Calculated properties

When a two-dimensional structure of Al1 In1 Te3 (R3m) (1-layer-thick film) is calculated with r²SCAN+D3(BJ), the enthalpy of formation is -0.3 eV per atom.

When a two-dimensional structure of titanium(IV) telluride (P63mc) (1-layer-thick film) is calculated with PET-OMat-S (machine-learned potential) (remark: doubtful: it includes the strain energy of another functional's geometry), the enthalpy of formation is -0.7 eV per atom.

When Ba1 Cr1 F8 Sr2 (P-1) is calculated with hybrid DFT (HSE06), the enthalpy of formation is -3.7 eV per atom.

We ran optPBE-vdW on Ag5 In4 (P-1) (remark: doubtful: it includes the strain energy of another functional's geometry) and found that its enthalpy of formation is 0.0 eV per atom.